Calculated properties

Task: estimate the r2SCAN result for MnP-type nickel monosilicide in Pnma (-3% [001] uniaxial strain).
Answer: longest center-to-vertex distance in the Ni coordination polyhedron 2.651 angstrom and average strain perpendicular to the loading direction 0.928 %

Q: What does PBEsol give for La2NiZn in Amm2?
A: The longest center-to-vertex distance in the Ni coordination polyhedron is 3.125 angstrom.